Computed values

| compound | space group | system | theory | remark | result |
|---|---|---|---|---|---|
| CaBiF₆ | P3̄ | - | SevenNet-l3i5 (machine-learned potential) | doubtful | transverse acoustic velocity v_T in polycrystalline form 2.227 km s⁻¹; θ_D from the mean sound velocity 260.8 K |
| ordered Sn₀.₄₅Ge₀.₁₅Si₀.₄ | C2 | - | PBEsol+D3 | doubtful: it includes the strain energy of another functional's geometry | ΔH_f 0.12 eV atom⁻¹ |
| 2H-YCuO₂ | - | +2.4% biaxial strain in the (10-10) plane, other dimensions held | PET-OMAD-S+D3(BJ) (machine-learned potential) | - | energy difference ΔE with respect to the unstrained lattice 17.16 meV/atom; ⟨σ_∥⟩ (tension positive) 7.309 GPa |
| GaSc₂N₃ | Cmcm | +3% biaxial strain in the (100) plane, other dimensions held | BEEF-vdW | - | theoretical direct gap E_g,dir 1.333 eV |
| TeAsBr | P3m1 | - | PBEsol+D3(BJ) | - | CBM effective mass 0.25 m0 |
| Li₇NbO₆ | R3 | -1% biaxial strain in the (11-20) plane | DFT (PBEsol) | - | V/N 9.0 Å³ per atom |
| beta-tridymite SiO2 | P63/mmc | +2.25% shear strain between [11-20] and [0001] | DFT (PBEsol) | - | energy difference ΔE with respect to the unstrained lattice 1.184 meV/atom; shearing stress (τ) 0.987 GPa |
| ordered Ta₀.₅Nb₀.₅C | P3̄m1 | at 16 GPa | MACE-MPA-0 (machine-learned potential) | - | V/N 12.6 Å³ per atom |
| vanadium monoselenide | P6₃/mmc | +2.4% biaxial strain in the (10-10) plane, other dimensions held | HISS | not the ground state | theoretical E_g 2.64 eV |
| ordered In₀.₇₅Al₀.₂₅P₀.₅Sb₀.₅ | P4̄m2 | - | HSE06 hybrid DFT | - | V/N 28.4 Å³ per atom |
| MnCu5 | Cmmm | - | DFT (PBEsol) | - | frequency of the lowest Γ-point optical mode (negative values denote imaginary frequencies) 155.5 cm-1 |
| PdAu4 | Immm | - | r²SCAN+rVV10 | - | average DOS within approximately ±0.2 eV of the Fermi level 0.333 states/eV per atom |
| Rh₅Al₃ | Cmmm | -1% biaxial strain in the (010) plane | HSE12 | - | theoretical E_g 0.00 eV |
| TiAsTe₄ | P2/m | - | r²SCAN+D3(BJ) | - | V/N 28.3 Å³ per atom |
| double perovskite NaLa₂TaO₆ | - | +1.6% biaxial strain in the (100) plane | DFT (PBEsol) | doubtful | hole effective mass (harmonic mean over directions) 2.915 m0 |
| C₂H₆Hg | P2₁/c | at 0.5 GPa | rVV10 | - | CBM effective mass 0.87 m0 |